DFT results

Calculations on SnCaO3 (R-3c) with r2SCAN yield a DOS effective mass m_d* of the conduction band of 0.40 m_e, an effective density of states at the conduction band edge at 300 K of 6.4e+18 per cm³, an energy distance from the lowest conduction band to the next of 3.02 eV, a hole mass of 2.3 m_e, a density of states effective mass of holes of 5.7 m_e and an effective density of states at the valence band edge at 300 K of 3.4e+20 per cm³.
With r2SCAN, we obtain for 4H-SiC a DOS effective mass m_d* of the conduction band of 0.77 m_e, an effective density of states at the conduction band edge at 300 K of 1.7e+19 per cm³, an energy distance from the lowest conduction band to the next of 0.12 eV, a hole mass of 1.3 m_e, a density of states effective mass of holes of 2.3 m_e and an effective density of states at the valence band edge at 300 K of 8.7e+19 per cm³. Experiment gives it a hole mass of 1 m_e (4H, density-of-states).
With r2SCAN+rVV10, we obtain for CaTlSeI (R3m) a DOS effective mass m_d* of the conduction band of 3.2 m_e, an effective density of states at the conduction band edge at 300 K of 1.4e+20 per cm³, an energy distance from the lowest conduction band to the next of 0.77 eV, a hole mass of 0.52 m_e, a density of states effective mass of holes of 0.58 m_e and an effective density of states at the valence band edge at 300 K of 1.1e+19 per cm³.
With r2SCAN+U, we obtain for MnCuNa2O4 (P2/m) a DOS effective mass m_d* of the conduction band of 6.9 m_e, an effective density of states at the conduction band edge at 300 K of 4.6e+20 per cm³, an energy offset of the next same-spin conduction band of 0.00 eV, a hole mass of 3.7 m_e, a density of states effective mass of holes of 5.6 m_e and an effective density of states at the valence band edge at 300 K of 3.3e+20 per cm³.
Calculations on CaAlO4B (Ccc2) with r2SCAN yield a DOS effective mass m_d* of the conduction band of 0.53 m_e, an effective density of states at the conduction band edge at 300 K of 9.8e+18 per cm³, an energy distance from the lowest conduction band to the next of 1.67 eV, a hole mass of 17 m_e, a density of states effective mass of holes of 13 m_e and an effective density of states at the valence band edge at 300 K of 1.2e+21 per cm³.
With r2SCAN+rVV10, we obtain for Ca3AsCl3 (Pm-3m) a DOS effective mass m_d* of the conduction band of 1.3 m_e, an effective density of states at the conduction band edge at 300 K of 3.8e+19 per cm³, an energy distance from the lowest conduction band to the next of 0.00 eV, a hole mass of 0.57 m_e, a density of states effective mass of holes of 1.1 m_e and an effective density of states at the valence band edge at 300 K of 3.1e+19 per cm³.
With r2SCAN, we obtain for AlAgCaF6 (P-31c) a DOS effective mass m_d* of the conduction band of 0.61 m_e, an effective density of states at the conduction band edge at 300 K of 1.2e+19 per cm³, an energy distance from the lowest conduction band to the next of 1.22 eV, a density of states effective mass of holes of 50 m_e, an effective density of states at the valence band edge at 300 K of 8.9e+21 per cm³ and a splitting of the top two valence bands of 0.00 eV.
With r2SCAN, we obtain for HfLa2CaO6 (R3) a DOS effective mass m_d* of the conduction band of 5.7 m_e, an effective density of states at the conduction band edge at 300 K of 3.4e+20 per cm³, an energy distance from the lowest conduction band to the next of 0.09 eV, a hole mass of 3.3 m_e, a density of states effective mass of holes of 12 m_e and an effective density of states at the valence band edge at 300 K of 1.1e+21 per cm³.
With r2SCAN+U, we obtain for Sr3FeTa2O9 (C2/m) a DOS effective mass m_d* of the conduction band of 0.80 m_e, an effective density of states at the conduction band edge at 300 K of 1.8e+19 per cm³, an energy offset of the next same-spin conduction band of 0.08 eV, a hole mass of 7.0 m_e, a density of states effective mass of holes of 9.8 m_e and an effective density of states at the valence band edge at 300 K of 7.7e+20 per cm³.
With r2SCAN+rVV10, we obtain for AgGa5Te8 (C2) a DOS effective mass m_d* of the conduction band of 0.16 m_e, an effective density of states at the conduction band edge at 300 K of 1.6e+18 per cm³, an energy distance from the lowest conduction band to the next of 0.89 eV, a hole mass of 0.57 m_e, a density of states effective mass of holes of 0.80 m_e and an effective density of states at the valence band edge at 300 K of 1.8e+19 per cm³.
With r2SCAN+U, we obtain for Mn2NaAsO6 (R3) a DOS effective mass m_d* of the conduction band of 7.8 m_e, an effective density of states at the conduction band edge at 300 K of 5.5e+20 per cm³, an energy offset of the next same-spin conduction band of 0.35 eV, an energy distance to the bottom of the conduction band of opposite spin of 0.67 eV, a hole mass of 1.5 m_e and a density of states effective mass of holes of 2.9 m_e.
With r2SCAN, we obtain for Cu2CaSr2O4Cl2 (I4/mmm) a DOS effective mass m_d* of the conduction band of 3.0 m_e, an effective density of states at the conduction band edge at 300 K of 1.3e+20 per cm³, an energy offset of the next same-spin conduction band of 0.00 eV, a hole mass of 0.52 m_e, a density of states effective mass of holes of 3.0 m_e and an effective density of states at the valence band edge at 300 K of 1.3e+20 per cm³.